First-principles data

| Crystal | Space group | Case | Method | Remark | Result |
|---|---|---|---|---|---|
| hexagonal Ti<sub>2</sub>AlN | P6<sub>3</sub>/mmc, hexagonal | C bound to the Ti vacancy, C with 3 Al and 3 Ti neighbors | RPBE on rescaled r²SCAN geometries | not checked against measurements; the lowest interstitial has a host atom off its site, which may take a high barrier to reach; in the undisturbed crystal it would dissolve less, bind to vacancies more strongly and perhaps move faster; a site further from the vacancy may bind it more | binding energy E<sub>b</sub> between the vacancy and the C interstitial (zero-point vibrations omitted, positive if binding is favourable) -0.66 eV; energy released when the vacancy captures an interstitial C atom (positive if exothermic, with r²SCAN zero-point correction) -0.65 eV |
| hexagonal TaSi<sub>2</sub> | P6<sub>2</sub>22, hexagonal | C bound to the Ta vacancy, C coordinated by 4 Si | r²SCAN | not checked against measurements | binding energy E<sub>b</sub> between the vacancy and the C interstitial (zero-point vibrations omitted, positive if binding is favourable) 1.03 eV; vacancy trapping energy of interstitial carbon with zero-point correction (positive when trapping is favorable) 1.05 eV |
| NiSi2 | Fm-3m | C trapped at a vacancy of Ni, C next to 4 Si | RPBE on rescaled r²SCAN geometries | not checked against measurements | binding energy E<sub>b</sub> between the vacancy and the C interstitial (zero-point vibrations omitted, positive if binding is favourable) 1.42 eV; energy released when the vacancy captures an interstitial C atom (positive if exothermic, with r²SCAN zero-point correction) 1.43 eV |